formula	symmetry	case	functional	remark	result
Zr6N5	C2/m	(110) surface, 4.6 Å film	r²SCAN+SOC	-	density of states within about 0.2 eV of the Fermi energy 0.639 states/eV per atom
C5HfNb2Ti2	R3m, no. 160	neutral Hf monovacancy (V_Hf), 40-atom cell, from the pure elements	r²SCAN+SOC	doubtful: the cell's symmetry or starting geometry may have kept it from a lower structure	energy of formation 7.71 eV